DFT results

| crystal | symmetry | theory | result |
|---|---|---|---|
| RuZnO4 | P21/c | r2SCAN | mass per unit volume 6.02 g/cm3; signed distance to the hull of all other phases (positive above) 78 meV/atom; cohesive energy per atom 4.28 eV atom⁻¹; density of states at the Fermi level 0.38 per eV per atom |
| BiPt2Er5 | I4/mcm | r2SCAN+rVV10 | mass per unit volume 12.05 g/cm3; signed distance to the hull of all other phases (positive above) 8 meV/atom; density of states at the Fermi level 0.69 per eV per atom |